DFT results

compound & space group & case & measured & functional & magnetic moment [μB per atom] \\
\hline
MgMnMo$_2$O$_8$ & P2 & (010)-plane biaxial strain: +0.5% & - & PBEsol & 0.42 \\
Ba2CoB2O6 & R-3m & +3.6% biaxial strain in the (0001) plane, other dimensions held & - & r2SCAN & 0.27 \\
CoPd3 & Pmmn & spins parallel & CoPd3 (phase not stated): saturation moment per atom = 0.85 μB (extrapolated to 0 K and infinite field, magnetic induction) & r2SCAN & 0.78 \\
Mo4GaTe4Se4 & F-43m & - & - & MS1 & 0.07 \\
Co$_4$PtNi & P$\bar{6}$m2 & - & - & LDA & 1.26 \\
Co$_3$Pd$_5$ & P4/mmm & - & - & PBEsol+SOC & 0.92 \\
Ag2FeSiS4 & Pc & spins up-down-up-down & - & PBEsol & 0.00 \\
LaCeCu2Si2 & P-3m1 & - & - & PBEsol & 0.11 \\
MnB$_4$ & Pnnm & uniaxial strain ε = -0.75% along [001] & - & v2-sregTM & 0.12 \\
spinel NiIn$_2$O$_4$ & - & FM spin arrangement & - & BLYP & 0.29 \\
CsIrF$_6$ & R$\bar{3}$m & uniaxial strain ε = +1.5% along [0001] & - & WC & 0.25 \\
NiZrO3 & R-3 & on the lattice of NiTiO3 & - & HSE06 & 0.40 \\
CoNiAl & I4mm & - & - & BEEF-vdW & 0.42 \\
H2MnO2 & C2/m & - & - & LDA & 0.00 \\
NbCo$_4$Ge$_5$ & P4/mmm & - & - & r2SCAN & 0.35 \\
Fe$_3$CoPtNi$_7$ & Pmmm & (001)-plane biaxial strain: +0.5% & - & r2SCAN & 1.36 \\
La$_2$FeScSe$_6$ & Fm$\bar{3}$m & pressurized to 1 GPa & - & LDA & 0.09 \\
MnFePd2Ni4 & Pmm2 & - & - & PBEsol & 1.21 \\
C4H12Br4FeAs & F-43m & at 3 GPa & - & LDA & 0.23 \\
MnRh$_5$Cu$_2$ & I4/mmm & +1.6% (100) biaxial strain, out-of-plane dimension fixed & - & r2SCAN & 0.33 \\
MnGe$_2$ & P4/mmm & collinear AFM, moments changing sign from one (110) plane to the next & - & TM & 0.00 \\
La$_2$Fe$_{17}$ & R$\bar{3}$m & (0001)-plane biaxial strain: -2% & - & PBEsol & 1.60 \\
CsTlVF$_2$Br$_4$ & I$\bar{4}$m2 & - & - & WC & 0.11 \\
CoPd$_3$In$_2$ & Cm & lattice parameters set to CoCu$_3$In$_2$ values & - & r2SCAN & 0.27 \\
WTi$_3$O$_8$ & Immm & +2.4% (001) biaxial strain, out-of-plane dimension fixed & - & PBEsol & 0.10 \\
Co4NiCu & P-6 & - & - & WC & 1.19 \\
CrSbO$_4$ & Cmmm & - & - & LDA & 0.47 \\
Mg6Co2Ag & P-3m1 & - & - & r2SCAN+SOC & 0.34 \\
W$_2$VSnSe$_8$ & P3m1 & - & - & TM & 0.10 \\
SmCoSi & P4/nmm & pressurized to 9 GPa & - & PBEsol & 1.97 \\
Mn$_2$Rh$_3$Ge & P6$_3$/mmc & lattice parameters set to Mn$_2$Co$_3$Ge values & - & LDA & 1.15 \\
double perovskite LiLa$_2$RuO$_6$ & - & - & - & TASK & 0.30 \\